Calculated properties

* LiAuP2 (C2/m), (010) slab, d_slab = 11.3 Å: TM (remark: doubtful: it includes the strain energy of another functional's geometry) E_surf 0.98 J/m2
* ZrTaC (C2/m), (110) slab, d_slab = 12.1 Å: AM05 (remark: doubtful: it includes the strain energy of another functional's geometry) E_surf 2.98 J/m2
* thortveitite-type Sc2Ge2O7 (C2/m), (110) surface, 15.4 Å film: TM (remark: doubtful: it includes the strain energy of another functional's geometry) E_surf 1.07 J/m2
* RuCuAl4 (P4/mmm), (101) surface, 10.0 Å film: LDA (remark: doubtful: it includes the strain energy of another functional's geometry) E_surf 1.37 J/m2
* CaV2O6 (C2/c), (010) slab, d_slab = 9.8 Å: r2SCAN E_surf 0.54 J/m2
* RuO2 (C2/m), (001) slab, d_slab = 10.8 Å: MACE-MPA-0 (machine-learned potential) E_surf 0.74 J/m2
* MgZnSSe (P63mc), (10-10) slab, d_slab = 3.5 Å: PBEsol E_surf 0.40 J/m2
* Y6PtZn5 (Cmmm), (010) slab, d_slab = 14.9 Å: HSE06 (remark: doubtful: it includes the strain energy of another functional's geometry) E_surf 1.15 J/m2
* Sc2Zr3N4 (P-3m1), (10-10) slab, d_slab = 8.3 Å: MACE-MPA-0 (machine-learned potential) E_surf 2.23 J/m2
* Sc4Pt2AuAg (R-3m), (11-20) surface, 7.0 Å film: LDA (remark: doubtful: it includes the strain energy of another functional's geometry) E_surf 1.52 J/m2
* CaGaI3 (C2/m), (110) slab, d_slab = 6.5 Å: LDA (remark: doubtful: it includes the strain energy of another functional's geometry) E_surf 0.23 J/m2
* MnFe3Co2 (Cmmm), (010) surface, 11.9 Å film: HSEsol (remark: doubtful: it includes the strain energy of another functional's geometry) E_surf 2.73 J/m2